Calculated properties

compound  space group  experimental value  method  result
Hf2TiCrN4  #10  -  r2SCAN+rVV10  density of states N(E) averaged over approximately EF ± 0.2 eV 0.408 states/eV per atom; DOS spin polarization near EF 0.35 %; largest local magnetic moment (spin contribution) 2.357 μB
rock-salt PbTe  Fm-3m  longitudinal speed of sound 2900 m/s (NaCl type), transverse speed of sound 1.6 km/s (NaCl type), Debye temperature 130 K (rock salt, 300 K)  DFT (r2SCAN)  longitudinal sound speed in the polycrystalline material 3.111 km/s; shear sound speed (polycrystalline) 1.817 km/s; θD^el 183.5 K
Ga5P2As2Sb  R3m  -  PET-OMAD-S (machine-learned potential)  isotropic shear modulus μ (Hill approximation) 35.92 GPa; Young's modulus E in the Hill approximation 90.97 GPa; elastic stiffness c11 117.6 GPa; elastic stiffness c12 40.90 GPa; elastic stiffness c13 33.88 GPa; elastic stiffness c33 131.7 GPa
AgCuSn2  #99  -  rev-vdW-DF2  density of states N(E) averaged over approximately EF ± 0.2 eV 0.444 states/eV per atom; avg. Fermi velocity vF 8.761 10⁵ m/s